DFT results

Y6RhO12 (R-3) (at 300 K) was studied in r2SCAN, where its lattice thermal conductivity (κl) along [100] equals 3.8 W m⁻¹ K⁻¹, its lattice thermal conductivity along the b axis equals 3.8 W m⁻¹ K⁻¹ and its c-axis lattice thermal conductivity equals 5.0 W m⁻¹ K⁻¹.
ZnTe6O13 (R-3) (at 300 K) was studied in r2SCAN, where its phononic part of the thermal conductivity equals 1.3 W m⁻¹ K⁻¹, its monoisotopic lattice thermal conductivity equals 1.3 W m⁻¹ K⁻¹, its lattice contribution to the thermal conductivity with 100 nm grains equals 1.1 W m⁻¹ K⁻¹, its lattice thermal diffusivity αL equals 0.56 mm²/s, its heat capacity at constant volume (Cv) equals 2.29 MJ/(m³ K) and its anharmonic phonon line width in % of frequency (heat-capacity-weighted average) equals 4.2.
alpha-Al4SiC4 (at 600 K) was studied in r2SCAN, where its lattice thermal conductivity (κl) along [100] equals 14 W m⁻¹ K⁻¹, its lattice thermal conductivity along the b axis equals 14 W m⁻¹ K⁻¹ and its c-axis lattice thermal conductivity equals 8.8 W m⁻¹ K⁻¹.
Hf2N2S (P63/mmc) (at 600 K) was studied in r2SCAN, where its phononic part of the thermal conductivity equals 8.7 W m⁻¹ K⁻¹, its monoisotopic lattice thermal conductivity equals 8.7 W m⁻¹ K⁻¹, its lattice contribution to the thermal conductivity with 100 nm grains equals 6.2 W m⁻¹ K⁻¹, its lattice thermal diffusivity αL equals 3.2 mm²/s, its heat capacity at constant volume (Cv) equals 2.71 MJ/(m³ K) and its anharmonic phonon line width in % of frequency (heat-capacity-weighted average) equals 1.7.
MgRu2O6 (P42/mnm) (at 600 K) was studied in r2SCAN, where its phononic part of the thermal conductivity equals 9.1 W m⁻¹ K⁻¹, its monoisotopic lattice thermal conductivity equals 9.1 W m⁻¹ K⁻¹, its lattice contribution to the thermal conductivity with 100 nm grains equals 6.3 W m⁻¹ K⁻¹, its lattice thermal diffusivity αL equals 2.5 mm²/s, its heat capacity at constant volume (Cv) equals 3.57 MJ/(m³ K) and its anharmonic phonon line width in % of frequency (heat-capacity-weighted average) equals 2.5.
Within r2SCAN, CaMg2Ga2N4 (Cm) (at 300 K) is found to have a lattice thermal conductivity (κl) along [100] of 7.2 W m⁻¹ K⁻¹, a lattice thermal conductivity along the b axis of 14 W m⁻¹ K⁻¹ and a c-axis lattice thermal conductivity of 7.9 W m⁻¹ K⁻¹.
ordered Hf0.5Zr0.5O2 (P21) (at 300 K) was studied in r2SCAN, where its lattice thermal conductivity (κl) along [100] equals 8.5 W m⁻¹ K⁻¹, its lattice thermal conductivity along the b axis equals 10 W m⁻¹ K⁻¹ and its c-axis lattice thermal conductivity equals 7.8 W m⁻¹ K⁻¹.
SnWO4 (P21/c) (at 300 K) was studied in r2SCAN, where its phononic part of the thermal conductivity equals 1.6 W m⁻¹ K⁻¹, its monoisotopic lattice thermal conductivity equals 1.6 W m⁻¹ K⁻¹, its lattice contribution to the thermal conductivity with 100 nm grains equals 1.3 W m⁻¹ K⁻¹, its lattice thermal diffusivity αL equals 0.72 mm²/s, its heat capacity at constant volume (Cv) equals 2.19 MJ/(m³ K) and its anharmonic phonon line width in % of frequency (heat-capacity-weighted average) equals 4.1.
HfSeS (P21/m) (at 300 K) was studied in r²SCAN+rVV10, where its lattice thermal conductivity (κl) along [100] equals 12 W m⁻¹ K⁻¹, its lattice thermal conductivity along the b axis equals 13 W m⁻¹ K⁻¹ and its c-axis lattice thermal conductivity equals 2.0 W m⁻¹ K⁻¹.
Within r²SCAN+U, MnInCrO4 (Imma) (at 300 K) is found to have a phononic part of the thermal conductivity of 22 W m⁻¹ K⁻¹, a monoisotopic lattice thermal conductivity of 22 W m⁻¹ K⁻¹, a lattice contribution to the thermal conductivity with 100 nm grains of 8.9 W m⁻¹ K⁻¹, a lattice thermal diffusivity αL of 8.3 mm²/s, a heat capacity at constant volume (Cv) of 2.68 MJ/(m³ K) and an anharmonic phonon line width in % of frequency (heat-capacity-weighted average) of 0.98.
Within r2SCAN, Co2Al5 (P63/mmc) (at 300 K) (remark: metallic, and in good metals electrons carry most of the heat; the lattice part leaves out scattering by electrons, so may be too high) is found to have a lattice thermal conductivity (κl) along [100] of 6.9 W m⁻¹ K⁻¹, a lattice thermal conductivity along the b axis of 6.9 W m⁻¹ K⁻¹ and a c-axis lattice thermal conductivity of 8.9 W m⁻¹ K⁻¹.
W2O3(PO4)2 (Pnma) (at 300 K) was studied in r2SCAN, where its lattice thermal conductivity (κl) along [100] equals 1.9 W m⁻¹ K⁻¹, its lattice thermal conductivity along the b axis equals 4.9 W m⁻¹ K⁻¹ and its c-axis lattice thermal conductivity equals 2.2 W m⁻¹ K⁻¹.